Computed values

| Formula | Symmetry | System | Functional | Result |
|---|---|---|---|---|
| Pd3Ti2Te8Se2 | P3m1 | substitutional Zr impurity at the Ti site (ZrTi) (next to 3 Se and 3 Te), 1 in 6 | HSE06+D3(BJ) | density of states within about 0.4 eV of the Fermi energy 0.410 states/eV per atom |
| Ni7Si | Fm-3m | Al substituting for Si, 1 in 4 | rVV10 | density of states within about 0.4 eV of the Fermi energy 1.290 states/eV per atom; total magnetization of the cell 10.8 Bohr magnetons; maximum local spin moment 0.573 Bohr magnetons |
| purple plague (AuAl2) | Fm-3m | Cd substituting for Al, 1 in 16 | DFT-HSE06 | density of states within about 0.4 eV of the Fermi energy 0.261 states/eV per atom |
| CuPtCoTi | Pmmm | substitutional Zn impurity at the Pt site (ZnPt), 1 in 8 | optB88-vdW | density of states within about 0.4 eV of the Fermi energy 0.646 states/eV per atom |
| CrV3Zr2 | R-3m | - | mBEEF | density of states within about 0.4 eV of the Fermi energy 1.326 states/eV per atom |
| Al3NiNb2 | P63/mmc | neutral vacancy on the Al sublattice (VAl), 36-atom cell | BEEF-vdW | density of states within about 0.4 eV of the Fermi energy 0.632 states/eV per atom |
| Mo5CrTa4C4N6 | P3m1 | close pair | DFT-HSE06 | density of states within about 0.4 eV of the Fermi energy 0.113 states/eV per atom; spin polarization P close to the Fermi level 15.94 %; total magnetization of the cell 2.272 Bohr magnetons; maximum local spin moment 2.413 Bohr magnetons |
| LaYAg2 | Fm-3m | - | DFT-PBEsol | density of states within about 0.4 eV of the Fermi energy 0.982 states/eV per atom |
| TaMo4CN4 | P3m1 | - | DFT-HSE06 | density of states within about 0.4 eV of the Fermi energy 0.327 states/eV per atom |
| pentaniobium trisilicide | Fmmm | substitutional Bi impurity at the Nb site (BiNb) (4-fold site), 1 in 20 | HSE03 | density of states within about 0.4 eV of the Fermi energy 0.416 states/eV per atom |
| GeTiTe3 | - | 2D slab | DFT (LDA) | density of states within about 0.4 eV of the Fermi energy 0.712 states/eV per atom; spin polarization P close to the Fermi level 25.75 %; maximum local spin moment 0.333 Bohr magnetons |
| Nb2Te | P4/nmm | S substituting for Te, 1 in 8 | rVV10 | density of states within about 0.4 eV of the Fermi energy 0.691 states/eV per atom |